Computed values

Cd1 O3 Zn2 [#36]
functional: hybrid DFT (HSE06)
computed E_g: 1.9 eV

Ge4 Ru1 [#140]
functional: DFT (r2SCAN)
shear modulus G: 27 GPa
Young's modulus E: 74 GPa